At the DFT (r2SCAN) level, ScTi$_2$Co$_2$ in I4/mmm, no. 139 shows a bulk elastic modulus of 139 GPa.

According to HSE06+SOC, Si$_7$C in P-43m, no. 215 has an effective mass of electrons of 0.23 mₑ.

According to hybrid DFT (HSE06), C24H24BN in I-42m has a calculated E$_{gap}$ of 4.80 eV.

At the DFT (r2SCAN) level, W4Co2C in Fd-3m shows a density of states at the Fermi level of 0.42 per eV per atom.

At the r²SCAN+rVV10 level, Rb$_3$Y$_2$CrSe$_6$ in C2/m, no. 12 shows a volume magnetization μ$_{0M}$ of 0.10 T.

At the DFT (r2SCAN) level, Hf6BBi2 in P-62m shows an ε′(633 nm) of 4.7 and an optical dielectric constant (imaginary part, 633 nm) of 23.

According to DFT (r2SCAN), Na2BSO4F3 in P-1 has an elastic stiffness C45 of 3.7 GPa, an elastic stiffness C46 of -2.1 GPa and an elastic stiffness C56 of 3.8 GPa.

At the r²SCAN shifted to the HSE06 gap level, ZnAlBS$_4$ in I-4, no. 82 shows a refractive index perpendicular to the c axis at 589 nm of 2.35 and a refractive index along the c axis at 589 nm of 2.34.